O_i near the interfaces of HfO₂ with a SiO₂ interlayer on Si(001), 1.6 Å into the amorphous HfO2 from interface 2, the first interface of SiO2 with HfO2, bonded to 4 Hf at charge -2 by HISS (remark: one site in one model; shallow levels aren't counted) → equilibrium charge state for any Fermi level position in the Si gap -2 e
interfacial O vacancy in the SiO₂/Si(001) model 3, 5.6 Å from interface 1 on the amorphous SiO₂ side by DFT-r2SCAN (remark: one site in one model; shallow levels aren't counted) → equilibrium charge state for any Fermi level position in the Si gap 0.00 e